Computed values

| Compound | Space group | Functional | Remark | Result |
|---|---|---|---|---|
| ordered Mg0.5Zn0.5S0.25Te0.75 | Pmm2 | DFT-r2SCAN | - | volume 28 Å³ per atom |
| HgInCl | F-43m | DFT-PBEsol | without LO-TO splitting | highest zone-center phonon 87 cm⁻¹ |